DFT results

Task: estimate the GGA-PBE result for an ultrathin sheet of Ge₂SSe [P2₁/m] (2 layers).
Answer: electron affinity (EA) 3.57 eV

Q: What does GGA-PBEsol give for the In₂GaAsSb₂(112̄0) surface [P3m1] (6.6 Å film)?
A: The electron affinity (EA) is 4.56 eV.

Task: estimate the GGA-PBE result for the BeZnSe₂(112̄0) surface [P3m1] (7.7 Å film).
Answer: electron affinity (EA) 3.27 eV

Task: estimate the PBE+D4 result for the (11-20) surface of InGaAsSb [P3m1] (8.7 Å film).
Answer: electron affinity (EA) 3.93 eV

Q: What does GGA-PBE give for the CdHg₂S₃(112̄0) surface [P3m1] (6.3 Å film)?
A: The electron affinity (EA) is 4.58 eV.

Q: What does GGA-PBE give for the MgCd₃HgTe₅(100) surface [Imm2] (9.4 Å film)?
A: The electron affinity (EA) is 4.08 eV.

Q: What does GGA-PBEsol give for the HfTiO₄(100) surface [C2/m] (15.1 Å film)?
A: The electron affinity (EA) is 3.75 eV.

Task: estimate the PBEsol+D3 result for the diamond cubic Sn(111) surface (11.3 Å film, hydrogen-capped).
Answer: electron affinity (EA) 4.30 eV